DFT results

According to DFT-PBEsol, the (112̄0) surface of HfCu₂ (P6/mmm) (10.6 Å thick film) has a calculated band gap Eg of 0.00 eV.
According to DFT (r2SCAN), the (100) surface of Co₂PdNi₃ (C2/m) (8.2 Å thick film) has a γ_surf of 1.91 J m⁻².
According to OFR2, an Al-for-Zn substitution (Al_{Zn}) in V₇Zn (R3̄m) (1 in every 4 substituted) has a DOS near EF (about ±0.4 eV) of 1.228 states/eV per atom.
According to DFT (r2SCAN), Ta substituting for Hf in a sheet of HfZr2S6 (1 in 4) (remark: doubtful) has a WF of 5.25 eV.
At the MACE-MPA-0 (machine-learned potential) level, Zn substituting for Ag (3-fold site) in Ag2BiO3 (Pnn2) (1 in 8) shows a substitution energy of -2.20 eV.
According to DFT (r2SCAN), CaMgMo₂O₈ (P2) (remark: doubtful) has a hole effective mass (harmonic mean over directions) of 3.329 mₑ.
At the hybrid DFT (HSE06) level, ordered LaTa₀.₅Nb₀.₅O₄ (C2) (remark: doubtful) shows a hole effective mass (harmonic mean over directions) of 1.798 mₑ.
According to r²SCAN+rVV10, a sheet of FeWO₄Cl (P4/nmm) (1 layer thick) (remark: not the ground state) has a cleaving energy of 0.52 J m⁻².
At the DFT (r2SCAN) level, a S-for-O substitution (S_{O}) (next to 3 Lu) in Y₂LuScO₆ (P6̄m2) (1 in every 18 substituted) (remark: doubtful) shows a substitution energy of 4.52 eV.
At the DFT (r2SCAN) level, a neutral W vacancy in Ta4WRu3 (I4/mmm) (32-atom cell) shows an average outward relaxation of the first-neighbor shell around the defect of -0.066 Å and a maximum displacement of a host atom from its unrelaxed position of 0.072 Å.
At the AM05 level, neutral In on the As site (In_{As}) (next to 1 Ca, 3 In and 3 Sr) in Sr₂CaIn₂As₄ (P1̄) (36-atom supercell) shows a calculated energy gap between occupied and unoccupied states of 0.028 eV.
According to DFT-PBEsol, a (010) film of TiRh₂ (about 8 Å thick, with cobalt in place of the outermost rhodium) has a net spin moment of 0.27 μB per atom.